DFT results

- Ca<sub>2</sub>AsCl (space group P3m1): PBEsol CBM effective mass 0.32 m_0
- ordered LaBr<sub>0.5</sub>Cl<sub>2.5</sub> (space group Pm): PBE (remark: doubtful) orientationally averaged effective hole mass (harmonic average) 1.127 m_0